According to HSE06 (relaxed in HSE06), O interstitial in an amorphous In-Ga mixed oxide (In:Ga = 3:1 by moles of metal) (remark: a learned potential made the glass; not checked against measurements; it may sooner change its charge at most sites; a lower hop is often missed) has a standard deviation over sites of the lowest single-hop barrier (charge 0, the O-O bond passes to another pair of O) of 0.14 eV.